{"formula": "rock-salt NbC", "sg": "Fm-3m", "expt.": "formation enthalpy = -33.2 kcal/mol, or -0.72 eV/atom (298 K)", "xc": "r2SCANh", "enthalpy of formation [eV atom⁻¹]": -0.66}
{"formula": "SrBi2Nb2O9", "sg": "Cmc21", "xc": "LAK", "enthalpy of formation [eV atom⁻¹]": -2.53}
{"formula": "PtSe2", "sg": "P-3m1", "xc": "vdW-DF3-opt2", "enthalpy of formation [eV atom⁻¹]": -0.39}
{"formula": "EuB6", "sg": "Pm-3m", "xc": "r2SCAN+D3", "enthalpy of formation [eV atom⁻¹]": -0.56}
{"formula": "CrC6O6", "sg": "Pnma", "xc": "r2SCAN0", "enthalpy of formation [eV atom⁻¹]": -0.68}
{"formula": "wolframite-type MgMoO4", "sg": "P2/c", "expt.": "MgMoO4 (C2/m): formation enthalpy = -341.2 kcal/mol (298 K, EMF)", "xc": "revPBE+D3", "enthalpy of formation [eV atom⁻¹]": -2.20}
{"formula": "scheelite-type CaMoO4", "expt.": "formation enthalpy = -369.5 kcal/mol (298 K)", "xc": "hybrid DFT (HSE06)", "enthalpy of formation [eV atom⁻¹]": -2.55}
{"formula": "Gd(NO3)(OH)2", "sg": "P21", "xc": "r2SCAN0", "enthalpy of formation [eV atom⁻¹]": -1.60}
{"formula": "HoMnO3", "sg": "P63cm", "xc": "B3LYP", "enthalpy of formation [eV atom⁻¹]": -3.08}
{"formula": "c-ZrO2", "expt.": "ZrO2 (phase not stated): formation enthalpy = -1098.2 kJ/mol", "xc": "r2SCAN+D3", "enthalpy of formation [eV atom⁻¹]": -3.73}
{"formula": "β-Bi2Mo2O9", "xc": "revPBE+D3", "remark": "D3 may have made this false", "enthalpy of formation [eV atom⁻¹]": -1.69}
{"formula": "Tl6SI4", "sg": "P4/mnc", "expt.": "formation enthalpy = -595.1 kJ/mol (298 K, EMF)", "xc": "HSE06, corrected for spin-orbit coupling", "enthalpy of formation [eV atom⁻¹]": -0.57}